crystal & case & functional & remark & result \\
\hline
a-Al₂O₃ slab with 7.2 surface OH per nm² & reaction [C2H3O2]* + MoCl5 → Cl* + [C2H3O2]MoCl4* at a full inhibitor layer of acetic acid (bound by AcOH + OH* → C2H3O2* + H2O; 5.4 per nm²), in-plane cell area 1.11 nm² & optB88-vdW//r2SCAN+rVV10 & not checked against measurements; an unconfirmed saddle; one patch of a glass that a learned potential made; other bonds change too; the reference layer relaxed to a lower form; the slab has a lower form & saddle-point energy relative to the isolated reactants 0.82 eV; Ea from the adsorbed state 2.06 eV \\
amorphous SiO2 with 1.4 free OH per nm² & etch step (*O)3SiF + HF(g) + HF(g) → (*O)2SiF2 + *OH + HF(g) (HF breaking the Si-O back bond, with a second HF as the proton's relay), at the Si that starts bonded to F at 1.58, O at 1.62, O at 1.64 and O at 1.66 Å, whose 1.66 Å bond breaks, 1.45 nm² cell & RPBE//r2SCAN+rVV10 & r2SCAN+rVV10 missed its lab check on barriers; one patch of a glass that a learned potential made; one site of one small amorphous model; the surface is metastable, as it has a lower form & ΔETS vs. isolated reactants 0.64 eV; activation energy of the reverse reaction starting from the adsorbed products 2.01 eV \\
clean W(110) & reaction [C5H7O2]* + MoO2Cl2 → Cl* + [C5H7O2]MoO2Cl* at a full inhibitor layer of acetylacetone (enol) (bound by Hacac → C5H7O2* + ½ H2; 2.7 per nm²), in-plane cell area 1.48 nm² & rev-vdW-DF2//r2SCAN+rVV10 & not checked against measurements; an unconfirmed saddle; the top may be a constrained point on the way into the layer & saddle-point energy relative to the isolated reactants 0.47 eV; Ea from the adsorbed state 0.99 eV \\
Ru(0001), with a full layer of H in fcc hollows & reaction MoCl5 → MoCl4* + Cl*, 1.01 nm² cell & r2SCAN+rVV10 & this method missed its lab check on barriers & saddle-point energy relative to the isolated reactants -0.43 eV \\
hydroxylated monoclinic HfO₂(1̄11) surface with 2.3 terminal and 2.3 bridging OH groups per nm² & reaction aniline → NHPh* + H* (by N-H scission), in-plane cell area 1.31 nm² & r2SCAN+rVV10 & this method missed its lab check on barriers; the reference surface relaxed to a lower form; the surface rearranged as it relaxed & saddle-point energy relative to the isolated reactants -0.76 eV \\
clean Co(0001) & reaction Hf(NMe2)4 → Hf(NMe2)3* + NMe2* (Hf(NMe2)4 = tetrakis(dimethylamido)hafnium) at a full inhibitor layer of aniline (bound by aniline → C6H6N* + ½ H2; 2.0 per nm²), less one molecule per cell,, in-plane cell area 1.47 nm² & optB88-vdW//r2SCAN+rVV10 & not checked against measurements; from a constrained structure, not a true saddle; the top may be a constrained point on the way into the layer & saddle-point energy relative to the isolated reactants -1.27 eV \\
amorphous Si3N4 with 4.3 NH2 and 4.3 NH per nm² & reaction [C7H5O2]* + Ru(tmm)(CO)3 → [C7H5O2]Ru(tmm)(CO)2* + CO (Ru(tmm)(CO)3 = tricarbonyl(trimethylenemethane)ruthenium) at a full inhibitor layer of benzoic acid (bound by PhCOOH + NH2* → C7H5O2* + NH3; 4.3 per nm²), less one molecule per cell,, 1.16 nm² cell & HSE06-D3(BJ)//r2SCAN+rVV10 & not checked against measurements; its edge-sharing tetrahedra may be unusually reactive; one patch of a glass that a learned potential made; the slab has a lower form & saddle-point energy relative to the isolated reactants 1.37 eV; Ea from the adsorbed state 1.98 eV; ΔE_rxn (separated reactants → adsorbed products) 1.19 eV; E(separated products) − E(separated reactants) 1.21 eV \\
clean Cu(111) & reaction RuO4 → RuO3* + O* at a full inhibitor layer of butanethiol (bound by BuSH → C4H9S* + ½ H2; 6.1 per nm²), in-plane cell area 1.48 nm² & rev-vdW-DF2//r2SCAN+rVV10 & not checked against measurements; from a constrained structure, not a true saddle; includes a rearrangement of the surface; the inhibitors move aside, over an unknown barrier; the top may be a constrained point on the way into the layer & saddle-point energy relative to the isolated reactants 0.77 eV; ΔETS = ETS(with inhibitor) − ETS(without inhibitor), best site on each surface 2.56 eV \\
clean Mo(110) & reaction Mo(cht)(CO)3 → Mo(cht)(CO)3* (between the inhibitors; Mo(cht)(CO)3 = tricarbonyl(cycloheptatriene)molybdenum) at a full inhibitor layer of ethanol (bound by EtOH → C2H5O* + ½ H2; 5.9 per nm²), less one molecule per cell,, in-plane cell area 1.54 nm² & rev-vdW-DF2//r2SCAN+rVV10 & not checked against measurements; the inhibitors move aside, over an unknown barrier; the reference layer relaxed to a lower form; the top may be a constrained point on the way into the layer & saddle-point energy relative to the isolated reactants 0.90 eV; Ea from the adsorbed state 1.40 eV \\
bare TiN(100) & reaction [C4H9S]* + MoCl5 → Cl* + [C4H9S]MoCl4* at a full inhibitor layer of butanethiol (bound by BuSH → C4H9S* + ½ H2; 5.6 per nm²), 1.78 nm² cell & r2SCAN+rVV10 & not checked against measurements; from a constrained structure, not a true saddle; the reference layer relaxed to a lower form; the top may be a constrained point on the way into the layer & saddle-point energy relative to the isolated reactants 0.89 eV \\
Cu₂O(100) with 5.6 bridging OH/nm² (model of native copper oxide) & reaction Ru(EtCp)2 → C14H17Ru* + H* (by C-H scission, and then H2O leaves to the gas; Ru(EtCp)2 = bis(ethylcyclopentadienyl)ruthenium) at a full inhibitor layer of aniline (bound by aniline + OH* → C6H6N* + H2O; 4.2 per nm²), less one molecule per cell,, in-plane cell area 1.43 nm² & r2SCAN+rVV10 & not checked against measurements; an unconfirmed saddle & saddle-point energy relative to the isolated reactants 0.61 eV; Ea from the adsorbed state 1.42 eV; ΔETS = ETS(with inhibitor) − ETS(without inhibitor), best site on each surface 0.10 eV \\
a-Ta₂O₅ slab with 4.7 surface OH per nm² & reaction O-H* + MoOF4 → O-MoF4(OH)*, in-plane cell area 1.27 nm² & rev-vdW-DF2//r2SCAN+rVV10 & r2SCAN+rVV10 missed its lab check on barriers; a lower path may exist; a proton moves first, over the path's highest saddle; one patch of a glass that a learned potential made; other bonds change too; the slab has a lower form & transition-state energy (relative to the separated reactants, after a proton's move) -1.23 eV \\